Simulation summary

| compound | experiment | method | isotropic shear modulus [GPa] | isotropic Young's modulus [GPa] | isotropic Poisson's ratio | elastic constant C11 [GPa] | elastic constant C12 [GPa] | elastic constant C13 [GPa] |
|---|---|---|---|---|---|---|---|---|
| cubic cadmium(II) telluride | shear modulus 14.2 GPa, Young's modulus 36.52 GPa (cubic), Poisson's ratio 0.41 (zincblende), C11 53.5 GPa (300 K), C12 37 GPa (zincblende) | BLYP | 13.1 | 34.1 | 0.305 | 40.2 | 23.7 | 23.7 |